## hexagonal In2Se3(10-10)/cubic Rb2PbCl6(110)
r²SCAN+rVV10 results
work per unit area to separate the interface into two free surfaces: 0.47 J m-2
shortest interatomic distance across the interface: 2.44 Å
interfacial dipole: -0.23 eV

## Pm-3m TbMg(100) on P4/mmm TiAl(001)
r²SCAN+rVV10 results
work per unit area to separate the interface into two free surfaces: 2.61 J m-2
shortest interatomic distance across the interface: 2.83 Å
interfacial contact potential: -1.80 eV

## Cd(0001) on Mo2N(101)
r²SCAN+rVV10 results
reversible work per unit area to separate the interface into two free surfaces: 1.98 J m-2
W_adh (upper limit 2 × metal surface energy): 0.92 J m-2
contact angle θ: 0 °
film–substrate separation: 2.10 Å

## monoclinic Pd5B2(100)/B2 HoRh(110)
r²SCAN+rVV10 results
work per unit area to separate the interface into two free surfaces: 3.24 J m-2
shortest interatomic distance across the interface: 2.54 Å
interfacial contact potential: 0.63 eV

## orthorhombic CaB2O4(001)/cubic SrCl2(110)
r²SCAN+rVV10 results
work per unit area to separate the interface into two free surfaces: 0.46 J m-2
shortest interatomic distance across the interface: 2.47 Å
interfacial dipole: 0.12 eV

## Pmc21 AlGaN2(100) [wurtzite (11-20)] on P-3m1 Cs2PtC2(10-10)
r²SCAN+rVV10 results
work per unit area to separate the interface into two free surfaces: 0.31 J m-2
shortest interatomic distance across the interface: 3.45 Å
interfacial dipole: 1.14 eV

## tetragonal MoO2(001)/orthorhombic Mg2SiO4(010)
r²SCAN+rVV10 results
remark: this method failed a lab check: work of separation
work per unit area to separate the interface into two free surfaces: 1.95 J m-2

## hexagonal LiO(11-20)/half-Heusler TmNiSb(110)
r²SCAN+rVV10 results
work per unit area to separate the interface into two free surfaces: 3.81 J m-2
shortest interatomic distance across the interface: 2.04 Å
interfacial dipole: -1.13 eV

## monoclinic Pt3Si(110)/hexagonal MoTe2(0001)
r²SCAN+rVV10 results
remark: this method failed a lab check: work of separation
work per unit area to separate the interface into two free surfaces: 1.05 J m-2

## Sc(0001) on KBr(110)
r²SCAN+rVV10 results
remark: this method failed a lab check: a work of adhesion's change between two substrates
reversible work per unit area to separate the interface into two free surfaces: 0.56 J m-2
W_adh (upper limit 2 × metal surface energy): 0.56 J m-2
contact angle θ: 129 °

## Cmcm YSi(010) on Pmmn Ag3Sn(021)
r²SCAN+rVV10 results
work per unit area to separate the interface into two free surfaces: 1.80 J m-2
shortest interatomic distance across the interface: 2.57 Å
interfacial contact potential: -1.95 eV

## hexagonal Hf(0001)/tetragonal ZnGeAs2(101)
r²SCAN+rVV10 results
remark: this method failed a lab check: work of separation
work per unit area to separate the interface into two free surfaces: 2.77 J m-2